cassiterite (tin dioxide), Si_Sn defect, charge +1, spin 1/2, about C2v symmetry, nucleus: Sn with 6 O at 2.05 to 2.14 Å, 4.13 Å from the atom with the most spin, mean of 4 alike
functional: r2SCAN on HSE06 geometries
remark: the isotropic part lacks core polarization
isotropic component of the tin-119 hyperfine tensor: 15.5 MHz
axial component b of the tin-119 hyperfine tensor (A∥ = A_iso + 2b): -0.46 MHz